Computed values

[rev-vdW-DF2] SiO2(101) (α-cristobalite, 4.9 single silanols/nm²), band of the O-H stretch of weakly hydrogen-bonded OH bonded to Si (2 modes per cell) at the reacting site after the step Al-O-H* + HfCl4 → Al-O-HfCl3* + HCl (earlier: AlMe3 monomer binds at O-H and loses Me as CH4, then H2O replaces the grafted group's Me with OH, releasing CH4 (twice)), 1.6 nm² cell (remark: the product may have lower forms): mean length of the stretching bonds = 0.977 Å